Formula  Symmetry  System  Theory  Strain normal to the (0001) plane [%]
Cd₂AsBr  P3m1  +0.5% biaxial strain in the (0001) plane  DFT (PBEsol)  -0.428
TaNbN2  P-3m1  +1.2% biaxial strain in the (0001) plane  DFT (PBE)  -0.627
MgTi₄O₈  R3̄m  +1.6% biaxial strain in the (0001) plane  r2SCAN meta-GGA  -1.155
Ge₂SbAlSe₅  P3m1  -1.6% biaxial strain in the (0001) plane  rev-vdW-DF2  1.401
Tl₂GeCl₃I₃  R3m  -1.5% biaxial strain in the (0001) plane  rev-vdW-DF2  0.828
tetradymite-type Sb2SeTe2  R-3m  -0.75% biaxial strain in the (0001) plane  PBE+D3(BJ)  0.799
anti-CdI2-type dititanium oxide  P3̄m1  -1.5% biaxial strain in the (0001) plane  DFT (PBE)  1.049
CdZnTe₂  P3m1  -0.8% biaxial strain in the (0001) plane  DFT (PBEsol)  0.543
TaMoS₃Se  P3m1  +1% biaxial strain in the (0001) plane  PBE+D3(BJ)  -0.282
PdNi  R3̄m  -1.5% biaxial strain in the (0001) plane  DFT (PBE)  1.133
Ta₃Nb₃V₂N₈  P3m1  -1.6% biaxial strain in the (0001) plane  DFT (PBEsol)  0.602
Zn₃TlPAs₂  P6̄m2  -0.5% biaxial strain in the (0001) plane  r2SCAN meta-GGA  0.285
3R-gallium selenide  -  +3% biaxial strain in the (0001) plane  PBE+D3(BJ)  -1.984
Mo2SSe3  P3m1  -1.5% biaxial strain in the (0001) plane  PBE+D3(BJ)  0.599
InAlO₃  P6₃/mmc  +0.5% biaxial strain in the (0001) plane  DFT (PBEsol)  -0.439
LiGaS2  P-3m1  +3% biaxial strain in the (0001) plane  DFT (PBEsol)  -1.185
SrCaF₄  R3̄m  +3% biaxial strain in the (0001) plane  DFT (PBEsol)  -2.634
WMoS₂Se₂  P6̄m2  +1% biaxial strain in the (0001) plane  PBE+D3(BJ)  -0.352
Sn₂Si₄C₅Ge  P3m1  -1.5% biaxial strain in the (0001) plane  DFT (PBE)  1.325
SmCo₂Al₃  P6/mmm  +0.5% biaxial strain in the (0001) plane  DFT (PBEsol)  -0.465
CrS2  P-3m1  -0.8% biaxial strain in the (0001) plane  rev-vdW-DF2  0.764
4H-tin disulfide  -  -1.6% biaxial strain in the (0001) plane  PBE+D3(BJ)  1.210
Hf2S  P63/mmc  -1.6% biaxial strain in the (0001) plane  DFT (PBE)  1.133
YLuAl2O6  P-3m1  -0.8% biaxial strain in the (0001) plane  DFT (PBE)  0.838